{"compound": "α-cristobalite SiO2(101) with 4.9 Q³ silanols/nm²", "system": "Sb atom (in C3H9ClSbSeSi; bonded to Cl and Se, and to O of the surface) of the adsorbed product of the step O-SbCl2* + Se(SiMe3)2 → O-SbCl(Se(SiMe3))* + SiMe3Cl (earlier: SbCl3 binds at O-H and loses Cl as HCl), coverage 0.61 per nm²", "method": "HSE06 ΔSCF on r2SCAN+rVV10 geometries", "remark": "its lab check passed, but had no case like this; its calibration, in a metal, may not carry over; the product may have lower forms; less sure, as electrons probably drifted into a level that the hole pulls down", "Sb 3d5/2 BE (vs. E_vac of the adsorbate-free surface, one-point calibration to experiment) [eV]": 536.11}